Simulation summary

HSE predicts that NbV2C2 (R-3m) has a density of states within about 0.2 eV of the Fermi level of 0.363 states/eV per atom.
HISS gives the (101) surface plane of Sr2Cu (I4/mmm) (d_slab = 11.0 Å) a density of states within about 0.2 eV of the Fermi level of 0.722 states/eV per atom.